Computed values

Within HSE06, Ta$_3$AlC$_2$ MAX phase is found to have a density of states N(E) averaged over approximately E$_F$ ± 0.4 eV of 0.123 states/eV per atom.